{"compound": "ZrSnGe2O8", "space_group": "Cmmm", "system": "2 + 2 superlattice", "method": "HSE06", "mean distance from Zr to its 6 nearest neighbours [Å]": 2.070}